DFT results

| Compound | Symmetry | System | Functional | Remark | Result |
|---|---|---|---|---|---|
| molecule of O2 occupying an interstice in an amorphous oxide of Ga and Zn in the atomic ratio 2:1 | - | charge -1, as a superoxide ion, with O bonded to Ga at 2.14 Å, and O bonded to Zn at 2.07 Å | DFT-r2SCAN | a learned potential made the glass | O–O bond distance 1.324 Å; ω_max of the defect (harmonic, host fixed) 1175 1/cm; Bader charge averaged over those O atoms -0.39 e |
| TiO2 (rutile, P4₂/mnm, clean (110) surface) | - | reaction Ti(SCH3)3* + CH3SH(g) → Ti(SCH3)4* + H* (on O) at a top Ti atom (originally bonded to 5 O), 1.15 nm² cell | rev-vdW-DF2//r²SCAN+rVV10 | not checked against measurements; a state may be metastable; sensitive to the slab's thickness | reaction energy ΔE for taking up the ligand -0.42 eV |
| alpha-Al2O3 | - | Ag_{i}, in its lowest form at each charge | DFT-r2SCAN | the supercell may bias an open shell's anisotropy; not checked against measurements | rate of change of the formation energy with equibiaxial tensile strain in (001), charge +2, Fermi level at the top of the valence band -192 meV/%; minimum ∂E_form/∂ε over orientations, uniaxial tension along [100] with lateral relaxation, charge state +2, Fermi level at E_v -93 meV/%; max ∂E_form/∂ε for [100] uniaxial stress, tension positive, maximum taken over orientations, charge state q = +2, ε_F = VBM -55 meV/% |
| cubic Y2O3 | Ia-3 | (Al_{Y} + Zr_{Y}) complex, charge -1, on the Y site with 6 O at 2.25 to 2.33 Å, atom: Al with 3 O at 1.82 to 1.86 Å and 2 Y at 2.98 to 2.99 Å, part of the defect | DFT-r2SCAN | - | Al Bader charge q (ground state) 1.39 e |
| product complex of the gas-phase ligand exchange Nb((CH3)3CN)(N(CH3)2)3 + Si2H6 → NbH((CH3)3CN)(N(CH3)2)2 + CH3N(CH3)SiH2SiH3 | - | singlet | r²SCAN-D4//ωB97X-D3(BJ) | not checked against measurements | enthalpy relative to the separated reactants at 298 K 4.0 kJ mol⁻¹ |
| amorphous In-Ga oxide (In:Ga = 2:1) | - | In atom (neighbours O at 2.06, 2.11, 2.17, 2.18, 2.36 and 2.39 Å; nearest metal Ga at 3.16 Å; 2.43 Å from the defect) at interstitial H (charge +1; as a hydroxyl; nearest metals In at 2.4 Å, In at 2.4 Å, In at 3.0 Å, Ga at 3.1 Å and Ga at 3.1 Å) | LAK ΔSCF on r²SCAN geometries | not checked against measurements; a learned potential made the glass; without the cell's charged background, about 0.2 eV higher per unit of positive charge | In 3d core-level binding energy shift relative to the In average in the defect-free film -0.20 eV |
| an intermediate of the gas-phase ligand exchange WOF4 + Al(CH3)2Cl → WOClF3 + Al(CH3)2F | - | singlet, with both the old and the new bonds | PBE0-D3(BJ)//ωB97X-D3(BJ) | not checked against measurements | enthalpy relative to the separated reactants at 298 K -98.4 kJ mol⁻¹ |
| amorphous indium-zinc oxide (1:3 In:Zn) | - | O atom (of a hydroxyl; neighbours Zn at 2.04 Å (which has 5 O), Zn at 2.10 Å (4 O), Zn at 2.15 Å (4 O), In at 2.63 Å (4 O); H at 0.988 Å; 0.99 Å from the defect) at interstitial H (charge -1; as a hydroxyl; nearest metals Zn at 2.3 Å, Zn at 2.4 Å, Zn at 2.5 Å, Zn at 2.5 Å and Zn at 2.5 Å) | DFT-r2SCAN | not checked against measurements; a learned potential made the glass; it may ionize in a larger cell; metals trap two of the electrons, and in HSE06 such forms are almost never as stable as charge +1; without the cell's charged background, about 0.2 eV higher per unit of positive charge; with the core hole its sign may differ | initial-state contribution to the O 1s binding energy shift from the average over O atoms in the defect-free film 1.00 eV; initial-state O 1s core-level binding energy shift relative to the same atom in the defect-free structure 0.57 eV |
| cyclo[C(CH)CCHCHCH](ads) → cyclo[C(CH)CCCHCH](ads) + H(ads) over Al-terminated Ni2Al3 (10-11) | - | - | r²SCAN+rVV10//rev-vdW-DF2 | not checked against measurements | ΔE_r (each adsorbed species calculated separately) 0.04 eV |
| encounter complex for gas-phase conversion of TaH(CH3O)4 and AlH3 into TaH2(CH3O)3 and AlH2(CH3O) by ligand exchange | - | singlet | PBE0-D3(BJ)//ωB97X-D3(BJ) | not checked against measurements | enthalpy relative to the separated reactants at 298 K -140.5 kJ mol⁻¹ |
| planar-constrained hexagonal h-AlN with 8.33% of the cations replaced by Mg and 8.33% by Ti | - | clamped to the wurtzite phase's (0001) plane at +3% biaxial strain, one quasi-random Al40Mg4Ti4N48 cell | r²SCAN+rVV10 | not checked against measurements | energy difference from the wurtzite film, E − E_film(wurtzite) 121.8 meV per formula unit |
| monoclinic HfO2, space group P21/c, with Mg on 3.12% and Mo on 3.12% of cation sites | - | stress-free, one quasi-random Hf30MgMoO64 cell | r²SCAN+rVV10 | - | average AIM (Bader) charge of Mg 1.78 e; average AIM (Bader) charge of Hf 2.72 e; average AIM (Bader) charge of Mo 2.85 e; average AIM (Bader) charge of O -1.35 e |
| zincblende CdTe | F-43m | Au_{Cd}, net spin 1 μB at charge 0 and 0 μB at charge -1 | DD-r²SCAN | such values missed their lab check | E_em for electron capture at q = 0 (vertical, if radiative) 1.17 eV; Franck-Condon photoionization energy for electron release from charge -1 1.46 eV; vertical optical emission energy, defect to valence band, charge -1 before capture 0.34 eV; Franck-Condon photoionization energy for hole release from charge 0 0.63 eV |
| amorphous indium-zinc oxide (2:1 In:Zn) | - | In atom (bonded to 5 O; 3.64 Å from the defect) at interstitial H (charge +1; as a hydroxyl; nearest metals Zn at 2.3 Å, In at 2.6 Å, In at 2.7 Å, In at 2.8 Å and In at 3.0 Å) | LAK on r²SCAN geometries | such values missed their lab check, which had only other elements; a learned potential made the glass | ¹¹⁵In C_Q 177 MHz |
| bulk SnF4 crystal | I4/mmm | etch reaction SnF4(s) + 2 N2H4(g) → SnF4(N2H4)2(g) | ωB97M-V//r²SCAN+rVV10 | only r2SCAN+rVV10 has a lab check's verdict | overall energy of reaction per atom etched -0.69 eV |
| α-Ga2O3 (R-3c) doped with Ti on 6.25% of the Ga sites (2.6×10²¹ cm⁻³) | - | periodic array of neutral dopants, at the undoped r2SCAN lattice, site symmetry 1, no spin-orbit coupling | TASK on r²SCAN geometries | not checked against measurements; another form is close in energy, and other methods may prefer it | Ti character of the CBM 0.7 %; exchange splitting of the conduction band minimum (minority minus majority spin) 0.031 eV |